Simulation summary

- gas-phase protonolysis SiF(CH3)2(N(CH3)2) + HF → SiF2(CH3)(N(CH3)2) + CH4: CCSD(T)//ωB97X-D3(BJ) (remark: the same calculation in ωB97M-V missed its lab check on activation energies) activation enthalpy at 298 K (from separated reactants, singlet path) 130.7 kJ/mol
- gas-phase oxidative addition Mo(EtCp)2 + H2 → MoH2(EtCp)2: ωB97M-V//ωB97X-D3(BJ) (remark: this method missed its lab check on activation energies) activation enthalpy at 298 K (from separated reactants, triplet path) 76.4 kJ/mol
- reaction of SiHCl2NH2 with NH3 to form SiCl2(NH2)2 and H2 in the gas phase: ωB97M-V//ωB97X-D3(BJ) (remark: this method missed its lab check on activation energies) activation enthalpy at 298 K (from separated reactants, singlet path) 125.2 kJ/mol
- formation of Sn(SiHClCH3)(CH3)3 from Sn(CH3)4 and SiHCl via gas-phase insertion: PW6B95-D3(BJ)//ωB97X-D3(BJ) (remark: the same calculation in ωB97M-V missed its lab check on activation energies) activation enthalpy at 298 K (from separated reactants, singlet path) 5.2 kJ/mol
- silylation channel of the gas-phase WOCl4 + Si2Cl6 reaction leading to WO(SiCl3)Cl3 + SiCl4: r²SCAN-D4//ωB97X-D3(BJ) (remark: not checked against measurements) activation enthalpy at 298 K (from separated reactants, singlet path) 198.2 kJ/mol
- reaction of Mo(OH)3F3 with H2O to form Mo(OH)4F2 and HF in the gas phase: CCSD(T)//ωB97X-D3(BJ) (remark: the same calculation in ωB97M-V missed its lab check on activation energies; its basis overbinds saddles with such heavy atoms, so the barrier is probably too low) activation enthalpy at 298 K (from separated reactants, singlet path) 34.1 kJ/mol
- ligand-exchange reaction SiH2(CH3)[N(CH3)2] + BH3 → SiH3N(CH3)2 + BH2CH3 in the gas phase: r²SCAN-D4//ωB97X-D3(BJ) (remark: not checked against measurements) activation enthalpy at 298 K (from separated reactants, singlet path) 12.2 kJ/mol
- reaction of In(CH3)(OH)2 with H2O to form In(OH)3 and CH4 in the gas phase: PBE0-D3(BJ)//ωB97X-D3(BJ) (remark: the same calculation in ωB97M-V missed its lab check on activation energies) activation enthalpy at 298 K (from separated reactants, singlet path) 71.9 kJ/mol
- bimolecular gas-phase exchange WH2F4 + SiH4 → WH3F3 + SiH3F: r²SCAN-D4//ωB97X-D3(BJ) (remark: not checked against measurements; a structure keeps a stray imaginary mode) activation enthalpy at 298 K (from separated reactants, singlet path) 21.1 kJ/mol
- bimolecular oxidative-addition reaction between RhH(PF3)3(g) and Si2H6(g) producing RhH(SiH3)2(PF3)3(g): r²SCAN-D4//ωB97X-D3(BJ) (remark: the same calculation in ωB97M-V missed its lab check on activation energies) activation enthalpy at 298 K (from separated reactants, singlet path) -6.8 kJ/mol
- bimolecular gas-phase exchange TaH3Br2 + SiH4 → TaH4Br + SiH3Br: CCSD(T)//ωB97X-D3(BJ) (remark: not checked against measurements; the saddle lies below the separated products; its basis overbinds saddles with such heavy atoms, so the barrier is probably too low) activation enthalpy at 298 K (from separated reactants, singlet path) 67.2 kJ/mol
- bimolecular gas-phase exchange InF3 + SiH2Cl2 → InHF2 + SiHCl2F: ωB97M-V//ωB97X-D3(BJ) (remark: not checked against measurements) activation enthalpy at 298 K (from separated reactants, singlet path) -12.1 kJ/mol